Computed values

We ran r²SCAN on CoS₂O₆F₂ (cobalt(II) fluorosulfate) (space group P3̄) and found that its net magnetization is 0.27 μB per atom.
We ran HISS on an AlZn₄Ti₅(110) slab (space group P4/mmm) (7.9 Å thin film) and found that its net magnetization is 0.73 μB per atom.
When a film, in (001) orientation, of AlIrMo (thickness ≈ 11 Å, indexed as {10-10} in the underlying hexagonal cell, Ru substituted for the outermost Al) is calculated with GGA-PBEsol, the net magnetization is 0.10 μB per atom.
When the (110) surface of K2NiO2 (space group I4/mmm) (8.3 Å film) is calculated with HSE, the net magnetization is 0.40 μB per atom.
We ran r2SCAN+SOC on BiMoO₄ (space group Pnc2) and found that its net magnetization is 0.16 μB per atom.
When Fe₂Si (diiron silicide) (space group P4/mmm) is calculated with GGA-PBEsol, the net magnetization is 0.73 μB per atom.
We ran TM on Sc3Zr3MnBiSb (space group P-6) and found that its net magnetization is 0.22 μB per atom.
We ran rVV10 on a sheet of VSnSSe3 (space group Pm) (2 layers) (remark: doubtful: the cells may differ in a second way, such as a distortion that only some of them made, so their differences needn't come from the stated change) and found that its net magnetization is 0.14 μB per atom.
When a CoMn(100) slab (space group Pmma) (5.8 Å thin film) is calculated with GGA-PBEsol (remark: doubtful), the net magnetization is 0.21 μB per atom.
When a (001) film of MnAl2Ge (about 8 Å thick (on the ordered crystal's own axes), with Ga for the outermost Al) is calculated with PBEsol+SOC, the net magnetization is 0.55 μB per atom.
We ran mBEEF on TiFe3Al2 (space group P4/mmm) and found that its net magnetization is 0.24 μB per atom.
When Cu₄Ni₄Rh (space group I4/mmm) is calculated with WC, the net magnetization is 0.11 μB per atom.
When an AgPd₆Fe₂(100) slab (space group C2/m) (8.1 Å thin film) is calculated with r²SCAN, the net magnetization is 0.90 μB per atom.
We ran r²SCAN on MoCs₂OBr₅ (space group I4mm) and found that its net magnetization is 0.11 μB per atom.
We ran TASK on a NiTeO₄(110) slab (space group Imma) (8.5 Å thin film) (remark: not the ground state) and found that its net magnetization is 0.17 μB per atom.
When the (11-20) surface of AcCuTeO6 (space group P312) (5.2 Å film) is calculated with r2SCAN+D3(BJ), the net magnetization is 0.00 μB per atom.
When a L12 NiFe₃(111) slab (8.0 Å thin film) is calculated with WC, the net magnetization is 2.05 μB per atom.
We ran HSE on a MnCoY₂O₆(010) slab (space group P2₁/c) (5.6 Å thin film) and found that its net magnetization is 0.60 μB per atom.
When a L21 AlRh₂Mn(110) slab (8.4 Å thin film) is calculated with optB86b-vdW, the net magnetization is 1.06 μB per atom.
We ran GGA-PBEsol on an Al₂Au₂U(110) slab (space group Cmme) (8.5 Å thin film) (remark: not the ground state) and found that its net magnetization is 0.57 μB per atom.
When Ba2RuO2Se2 (space group C2/m) is calculated with r²SCAN, the net magnetization is 0.29 μB per atom.
When Ni₂PtCo₂ (space group C2/m) is calculated with HSEsol, the net magnetization is 1.21 μB per atom.
We ran GGA-PBEsol on the (001) surface of NaReF6 (space group Fm-3m) (4.2 Å film) and found that its net magnetization is 0.25 μB per atom.
We ran GGA-PBEsol on a Rh₆IrFe₂(001) slab (space group C2/m) (12.9 Å thin film) and found that its net magnetization is 0.64 μB per atom.
We ran GGA-PBEsol on a ULiN₂(001) slab (space group I4₁/amd) (11.0 Å thin film) and found that its net magnetization is 0.25 μB per atom.
When a L12 Pd₃Fe(311) slab (6.9 Å thin film) is calculated with AM05, the net magnetization is 1.06 μB per atom.
We ran GGA-PBEsol on an Au₂GdSi₂(100) slab (space group I4/mmm) (6.3 Å thin film) and found that its net magnetization is 1.40 μB per atom.
We ran r²SCAN on an Al₄InCo₅(101) slab (space group P4/mmm) (8.4 Å thin film) and found that its net magnetization is 0.42 μB per atom.
When Mn2CrGeN (space group I4/mcm) is calculated with HSE, the net magnetization is 1.34 μB per atom.
We ran MS-B86bl on the (001) surface of Ta2Mn (space group I4/mmm) (4.8 Å film) and found that its net magnetization is 0.22 μB per atom.
We ran MS0 on AlPt₂Co₃ (space group P4/mmm) and found that its net magnetization is 0.87 μB per atom.
We ran r2SCAN+rVV10 on Co₅ZrHf₄ (space group P4/mmm) and found that its net magnetization is 0.48 μB per atom.